Computed values

With DFT (PBEsol), we obtain for rhombohedral NaLiPb2Cl6 (No. 146) (at the lattice parameters of NaLiSn2Cl6) a conduction-band effective mass of 1.34 m0.
Calculations on LiBi4Sb3O14 (C2/c) with r2SCAN+D3(BJ) yield a conduction-band effective mass of 0.61 m0.
With HSE06+D3, we obtain for In2Ga2SSe3 (Pm) (-2.4% biaxial strain in the (001) plane) a conduction-band effective mass of 0.23 m0.
Calculations on monoclinic K4ThSe4 (No. 12) with mBEEF yield a conduction-band effective mass of 0.69 m0.
Calculations on tetragonal LaAgF4 (No. 123) with WC yield a conduction-band effective mass of 0.56 m0.
With r2SCAN meta-GGA, we obtain for Tl2RbAsF6 (Fm-3m) a conduction-band effective mass of 0.75 m0.
With HSE06 hybrid DFT, we obtain for orthorhombic MgB4 (No. 62) (+3.6% (001) biaxial strain, out-of-plane dimension fixed) a conduction-band effective mass of 0.43 m0.
With GLLB-SC, we obtain for trigonal InAl5As3P3 (No. 156) a conduction-band effective mass of 0.34 m0.
Calculations on CdZrSi2O7 (C2) (-3% uniaxial strain along [100]) with DFT (PBEsol) yield a conduction-band effective mass of 0.53 m0.
Calculations on monoclinic C16H6S6 (No. 15) with r2SCAN+D4 yield a conduction-band effective mass of 3.04 m0.
Calculations on cubic Rb3PoF (No. 221) with DFT-LDA yield a conduction-band effective mass of 0.18 m0.
Calculations on orthorhombic BN (No. 42) (shear strain of +4.5% between the [100] and [010] directions) with N12-SX yield a conduction-band effective mass of 0.46 m0.
With r2SCAN meta-GGA, we obtain for Ba2SnTe3 (C2/c) (at 1.5 GPa) (remark: doubtful) a conduction-band effective mass of 0.27 m0.
With r2SCAN meta-GGA, we obtain for rhombohedral KTlC2O6 (No. 148) (remark: doubtful) a conduction-band effective mass of 0.98 m0.
Calculations on rhombohedral KInI3 (No. 148) with DFT (PBEsol) yield a conduction-band effective mass of 0.31 m0.
With DFT (PBEsol), we obtain for monoclinic In2AlP2As (No. 8) (at the lattice parameters of In2GaP2As) a conduction-band effective mass of 0.08 m0.
Calculations on trigonal Cd3HgSSe3 (No. 156) with HLE17 yield a conduction-band effective mass of 0.13 m0.
With DFT (PBEsol), we obtain for Ag6SbPS6 (R3) a conduction-band effective mass of 0.40 m0.
With DFT (PBEsol), we obtain for monoclinic Be3SeTe2 (No. 9) (remark: doubtful) a conduction-band effective mass of 0.34 m0.
Calculations on orthorhombic C2Cl4N3P (No. 63) (-3% uniaxial deformation along [001]) with DFT-LDA (remark: doubtful) yield a conduction-band effective mass of 4.85 m0.
With DFT (PBEsol), we obtain for PtS (P42/mmc) (-0.75% biaxial strain in the (001) plane) a conduction-band effective mass of 1.12 m0.
With HSE06 hybrid DFT, we obtain for Ga6PAs5 (C2) (+1% uniaxial strain along [100]) a conduction-band effective mass of 0.07 m0.
With r2SCAN+D3(BJ), we obtain for orthorhombic N (No. 71) (pressurized to 3 GPa) (remark: doubtful: two programs disagree under rev-vdW-DF2) a conduction-band effective mass of 1.44 m0.
Calculations on triclinic C6H17AsN2O5 (No. 2) with r2SCAN meta-GGA yield a conduction-band effective mass of 0.86 m0.
With r2SCAN meta-GGA, we obtain for rhombohedral Ga4B3Sb7 (No. 146) (remark: doubtful) a conduction-band effective mass of 0.17 m0.
With DFT (PBEsol), we obtain for orthorhombic Cs3H2F (No. 63) a conduction-band effective mass of 0.62 m0.
With DFT-LDA, we obtain for monoclinic C10Br8N2 (No. 14) a conduction-band effective mass of 1.88 m0.
With revTPSS, we obtain for monoclinic ZrMoWO8 (No. 8) (pressurized to 12 GPa) a conduction-band effective mass of 2.44 m0.
With TPSS, we obtain for monoclinic Ga5AlP4As2 (No. 8) (remark: doubtful) a conduction-band effective mass of 0.13 m0.
With r2SCAN meta-GGA, we obtain for Pb2GeS3 (Amm2) (on the lattice of Pb2SnS3) a conduction-band effective mass of 0.25 m0.
Calculations on trigonal Ca2MnS3 (No. 164) with DFT (PBEsol) (remark: not the ground state) yield a conduction-band effective mass of 0.50 m0.
With HSE06 hybrid DFT, we obtain for tetragonal TlHBr2 (No. 140) (shear strain of +4.5% between the [110] and [001] directions) a conduction-band effective mass of 0.32 m0.